Computed values

[a collision-limit estimate on r2SCAN-D4//PBE0-D3(BJ)] the gas-phase reaction TeMe(OMe) → TeMe + OMe (remark: not checked against measurements; spin-orbit coupling is treated only roughly): log10 of an upper bound on the high-pressure rate constant in s⁻¹ (200 °C) = -3.3, log10 of an upper bound on the high-pressure rate constant in s⁻¹ (300 °C) = 0.3, log10 of an upper bound on the high-pressure rate constant in s⁻¹ (400 °C) = 2.9
[r2SCAN on HSE06 geometries] low quartz (SiO2), complex of a F interstitial and a H interstitial, charge -1, spin 1/2, about C1 symmetry, nucleus: O with 2 Si at 1.60 to 1.62 Å, 2.57 Å from the atom with the most spin, the lower in isotropic coupling's size of 2 such (remark: this charge is never the stable one): quadrupole coupling eQVzz/h of ¹⁷O = -5.10 MHz, net spin on the atom (in its Voronoi cell) = 0.013 electrons
[DFT (r2SCAN)] amorphous Ga-Zn-O with Ga:Zn = 5:1, Ga atom (bonded to 4 O; 3.32 Å from the defect) at an O vacancy (charge 0; the missing O was bonded to 2 Ga and 2 Zn; nearest metals Ga at 1.5 Å, Ga at 1.7 Å, Zn at 2.5 Å, Zn at 2.6 Å and Ga at 3.3 Å) (remark: such values missed their lab check; a learned potential made the glass): quadrupole coupling C_Q of ⁷¹Ga = 19.6 MHz, field-gradient asymmetry η = 0.21
[rev-vdW-DF2] the reaction CH2CH* → C2H2* + H* on Si-terminated Mo3Si(110) (remark: not checked against measurements): reaction energy (each species adsorbed separately) = 0.33 eV
[PBE0-D3(BJ)//ωB97X-D3(BJ)] reaction of SiCl4 with (CH3)3CNH2 to form SiCl3NHC(CH3)3 and HCl in the gas phase: reaction enthalpy at 298 K = 10.0 kJ/mol
[DFT (PBEsol)] O-deficient orthorhombic Pca2_1 ZrO2 with uncompensated vacancies on 1.56% of the O sites, fully relaxed Zr32O63 supercell (remark: not checked against measurements): calculated band gap (counting any defect levels) = 1.35 eV
[HSE06 on r2SCAN+rVV10 geometries] rutile TiO2 with 1 Al for Ti and 1 Ta for Ti in 16 formula units, lowest arrangement found, stress-free, space group Fmmm (remark: not checked against measurements): calculated band gap = 3.42 eV
[LDA on r2SCAN+rVV10 geometries] a free-standing (011) film of 8 cation layers cut from polar orthorhombic (Pca21) Hf0.5Zr0.5O2, polar axis c, Hf and Zr in alternate planes, with 3 H2O taken up on each face per 37 Å² cell (remark: not checked against measurements): energy of the crystal that it was cut from relative to the bulk monoclinic (P21/c) phase = 43.3 meV per cation
[DFT (r2SCAN)] an N vacancy with added F near the interface of pseudomorphic Al0.25Ga0.75N on GaN(0001), 1.6 Å into the GaN from interface 1, the Ga face, (0001), of GaN against Al0.25Ga0.75N (remark: one site in one model; a metastable level in HSE06; the same calculation in HSE06 missed its lab check): transition level above valence band of GaN (+2/+1) = 2.29 eV, transition level above valence band of GaN (+1/0) = 1.88 eV
[DFT (PBEsol)] the 180° domain wall on (010) in polar orthorhombic (Pca21) HfO2, with the tetragonal pattern kept and the polar layers in register, strained across the polar axis by 0% along a and +3% along b (remark: not checked against measurements): wall energy = 293.6 mJ/m², change in polarization across the wall (with oxygen staying in its cation tetrahedron) = 100.6 μC/cm²
[RPBE on rescaled r2SCAN geometries] Rh in Fm-3m, self-supporting film (orientation (110), thickness 0.67 nm), slab of 5 atomic layers, ordered N adlayer (9.8 atoms/nm²) on the top surface (remark: not checked against measurements): adsorption energy per N atom (against ½ N2, negative if bound, without zero-point energy) = 0.30 eV
[ωB97X-D3(BJ)] gaseous Zn(NHtBu)2⁺, doublet, cation of: bis(tert-butylamido)zinc: shortest Zn-N distance (center to ligand) = 1.772 Å, longest Zn-N distance (center to ligand) = 1.886 Å, N-Zn-N angle = 174 degrees
[DFT (r2SCAN)] Cl on O's site in amorphous In-Ga oxide (In:Ga = 2:1), at an O site originally bonded to In at 2.16 Å, In at 2.17 Å, In at 2.25 Å, In at 2.30 Å (remark: a learned potential made the glass; not checked against measurements; one site in one model; may include the glass's own relaxation; in a larger cell the conduction band may take its electrons): transition level below conduction band (+1/-1) = -1.36 eV
[RPBE + a wind-force scattering model] Al in Fm-3m, jump of one solute Re atom into a neighboring Al vacancy, 2.83 Å jump with fractional vector 0, 0.5, 0.5 (remark: the same calculation in r2SCAN missed its lab check; may depend on the cell's size): electron-wind coefficient K, the wind's effective charge times the resistivity (negative if pushed along the electron flow) (current along the jump) = -1542 μΩ cm
[B2GP-PLYP-D3(BJ)//ωB97X-D3(BJ)] gas-phase dissociative ionization e⁻ + BCl2(dmp) → BCl(dmp)⁺ + Cl + 2 e⁻, dmp: 3-dimethylaminopropyl (remark: not checked against measurements): thermochemical threshold energy at 0 K = 9.55 eV
[transition-state theory on RPBE//r2SCAN+rVV10] clean strained Si(001)-(2×1), ε_∥ = +3.0%, reaction SiH2Cl2(g) → SiH2Cl* + Cl* (dissociative adsorption; the two halves go to facing atoms of two dimer rows) at whichever two nearby dimer atoms give the lowest path (bare Si and bare Si), 2.51 nm² supercell (remark: r2SCAN+rVV10 missed its lab check on barriers; a bare dimer is flat rather than buckled in some state; a barrierless path may exist; on this stretched face a flat dimer may be lower): log10 of the rate of crossing the barrier in s⁻¹ (from the gas at 1 Torr, per free site, 400 °C) = -2.6, log10 of the rate of crossing the barrier in s⁻¹ (from the gas at 1 Torr, per free site, 600 °C) = -1.5, log10 of the rate of crossing the barrier in s⁻¹ (from the gas at 1 Torr, per free site, 800 °C) = -0.9, log10 of the rate of crossing the barrier in s⁻¹ (from the gas at 1 Torr, per free site, 1000 °C) = -0.4
[harmonic transition-state theory on rev-vdW-DF2] reaction MoHCp2* → MoCp2* + H* on Mo/Si-terminated tetragonal MoSi2(110) (remark: this method missed its lab check on barriers): log10 of the forward rate constant in s⁻¹ (200 °C) = 7.7, log10 of the forward rate constant in s⁻¹ (300 °C) = 8.7, log10 of the forward rate constant in s⁻¹ (400 °C) = 9.4, log10 of the backward rate constant in s⁻¹ (300 °C, per site at unit coverages) = 8.3
[DFT (r2SCAN)] InGaZnO4:Ta (R3m, 25% substitution on the Ga site, [Ta] = 3.1×10²¹ cm⁻³), undoped r2SCAN cell shape and volume, crystal with Ga layers distinct from Zn layers, periodically placed neutral dopants (remark: not checked against measurements): mean linear lattice strain if the cell were freed = 1.492 %, lattice strain along c if the cell were freed = 1.132 %, lattice strain perpendicular to c if the cell were freed = 1.673 %, linear lattice strain per dopant density = 4.87 Å³, calculated change in the band gap from the dopants' lattice strain alone = -0.164 eV
[HSE06-D3(BJ)//r2SCAN+rVV10 with a CCSD(T) cluster correction] H-capped 4H-SiC(000-1), reaction SiH4(g) + H* → SiH3* + H2(g) (exchange with a surface group; the molecule's Si atom gives one of its own H atoms to the leaving group, and takes the surface's) at a surface C atom, cell area 0.98 nm² (remark: not checked against measurements; a higher saddle may lie on the way; an unconfirmed saddle): activation barrier (from the adsorbed state) = 3.00 eV, transition-state energy (relative to the separated reactants) = 2.79 eV, reverse barrier (from the adsorbed products) = 3.15 eV, overall barrier (largest rise from any state to a later one, desorption included) = 3.00 eV
[DFT (r2SCAN)] t-phase ZrO2 (P42/nmc) with 6.25% Y (cation-site basis) and 1.56% compensating O vacancies (O-site basis), on a (111) polar-phase template at -2% epitaxial strain, in its own energetically favored orientation, one Zr30Y2O63 quasirandom configuration (remark: not checked against measurements; the tetragonal cell is distorted, and is tetragonal only on average): mean optical permittivity = 4.97
[DD-RSH-CAM] zinc-blende AlAs in F-43m, interstitial C: distance from the C atom to its nearest neighbour, As (charge +2) = 1.76 Å, distance from the C atom to its nearest neighbour, As (charge +1) = 1.80 Å, distance from the C atom to its nearest neighbour, As (charge 0) = 1.85 Å, distance from the C atom to its nearest neighbour, Al (charge -1) = 1.95 Å, distance from the C atom to its nearest neighbour, Al (charge -2) = 1.91 Å
[ωB97M-V//ωB97X-D3(BJ)] gas-phase dissociative electron attachment e⁻ + AlMe2(OEt) → AlMe2 + OEt⁻ (remark: not checked against measurements): thermochemical threshold energy at 0 K = 3.47 eV
[DD-r2SCAN] alpha-Al2O3 in R-3c, Ir on Al's site, in its lowest form at each charge (remark: the supercell may bias an open shell's anisotropy; not checked against measurements): slope of the formation energy with tensile biaxial strain in the (001) plane (charge +2, Fermi level at the valence band top) = -38 meV/%, slope of the formation energy with tensile strain under uniaxial stress along [100] (charge +2, Fermi level at the valence band top, minimum over orientations) = -29 meV/%, slope of the formation energy with tensile strain under uniaxial stress along [100] (charge +2, Fermi level at the valence band top, maximum over orientations) = 11 meV/%
[r2SCAN+rVV10] hydrogenated amorphous silicon carbide (SiC:H) with 42% H (modelled as Si40C44H60), reaction Si-H + HCl → Si-Cl + H2 of one molecule with one Si-H bond, at one 1.51 Å bond picked as typical, with the attacked Si bonded to 1 H and 3 C, and the leaving H to 1 Si, with the molecule beside it, before it reacts (remark: the glass is a bond-switching model): distance from the attacked Si to the leaving H = 1.51 Å, distance from the attacked Si to the molecule's Cl = 4.84 Å, distance from the molecule's Cl to the transferred H = 1.33 Å, distance from the leaving H to the transferred H = 2.59 Å